Computed values

Q: What does DFT-r2SCAN give for cleavage along a (111) plane doped with Al at Cu sites in Cu [Fm-3m] (Al areal density 9.04 nm⁻², i.e. 1 per 2 in-plane primitive cells, uncharged cell, interlayer spacing 2.06 Å at the cut) (remark: not checked against measurements)?
A: The change in work of separation per Al solute atom vs. the undoped crystal, without surface relaxation is -0.27 eV, the ideal cleavage strength (rigid separation) is 20.7 GPa and the relative change in peak traction with respect to the pure crystal is -7.0 %.

Task: estimate the DFT-r2SCAN result for cleavage along a (111) plane doped with Al at Si sites in CoSi2 [Fm-3m] (fluorite-type structure, 2.05 Al per nm² (1 per 4 primitive surface cells), charge-neutral cell, cleaved between atomic planes 1.53 Å apart, Si-terminated on both sides) (remark: not checked against measurements).
Answer: change in work of separation per Al solute atom vs. the undoped crystal, without surface relaxation 0.12 eV, ideal cleavage strength (rigid separation) 29.9 GPa and relative change in peak traction with respect to the pure crystal -2.9 %